Simulation summary

According to LAK, Sb on the In site in TlSe-type GaInTe2 (I4/mcm) (substituted fraction x = 1/8) (remark: doubtful: it includes the strain energy of another functional's geometry) has a substitution energy of 2.2 eV. According to hybrid DFT (HSE06), Mn substituting for Sn in Sr2SnO4 (P42/ncm) (1 in 4) (remark: doubtful: it includes the strain energy of another functional's geometry) has a substitution energy of 0.0 eV.